Calculated properties

We ran PBEsol on a (112̄0)-oriented surface of trigonal GeSi (P3m1) (7.8 Å film, hydrogen-capped) and found that its electron affinity is 3.4 eV.
We ran r²SCAN on V(Ti)⁰ (site 2 of 2) in orthorhombic zirconium titanium silicide ZrTi₃Si₈ (Amm2) (36-atom cell) and found that its average outward displacement of the defect's nearest neighbors is -0.093 Å and its greatest distance moved by any host atom is 0.182 Å.
We ran PBEsol+D3(BJ) on a thin film exposing the (100) face of silica (about 13 Å thick) and found that its ionization potential (IP) is 8.6 eV.
We ran r²SCAN on a (100)-oriented surface of orthorhombic GeSiTi₂ (Pmn2₁) (5.5 Å film) and found that its surface energy per unit area is 1.7 J/m².
We ran optB88-vdW on Hf2ZrSTe3Se2 (Cm) (remark: doubtful: it includes the strain energy of another functional's geometry) and found that its mixing energy relative to Hf₂ZrSSe₅ and Hf₂ZrSTe₅ in the Cm structure is 4.692 meV atom⁻¹.
We ran PBEsol on C(N) (next to 2 Cr and 4 Hf) in tetragonal hafnium chromium nitride Hf₄CrN₅ (I4/m) (1 in 15) and found that its substitutional energy is 1.7 eV.
When tetragonal NiCuAl₂ intermetallic (P4/mmm) is calculated with PBE, the mean density of states in a window of roughly ±0.4 eV centred on E_F is 0.241 states/eV per atom, the VRH shear modulus G is 62.41 GPa, the E_Hill is 162.8 GPa, the elastic constant C11 is 178.6 GPa, the elastic constant C12 is 120.2 GPa and the elastic constant C13 is 119.9 GPa.
When rhombohedral GaInSeTe (R3m) is calculated with r²SCAN+D3(BJ), the length of lattice vector a is 4.045 Å and the lattice parameter c is 25.31 Å.